Computed values

According to r2SCAN, Sr2PbTi3O9 in P4/mmm, no. 123 (biaxial ε∥ = +0.5%, (001) plane) has a cell parameter a of 3.941 Å, a cell length c of 11.73 Å, a ρ_calc of 6.106 g cm⁻³, a mean nearest-neighbour distance of 2.121 Å, a d_min(Ti–first shell) of 1.946 Å and a maximum first-shell Ti–neighbour separation r_max of 1.971 Å. At the r2SCAN+D3(BJ) level, MoSTe in R3m, no. 160 (biaxial ε∥ = -1.6%, (0001) plane) shows a lowest ω_opt(Γ) (< 0 if imaginary) of 165.3 cm⁻¹. According to PBE, SrAl2Si2 in P-3m1, no. 164 has an atomic volume of 22.9 Å³ per atom. According to HSE06, Cs2AgScF6 in Fm-3m, no. 225 (fixed Cs2AgGaF6 cell) has a calculated smallest valence-to-conduction band gap at the same k-point of 5.992 eV.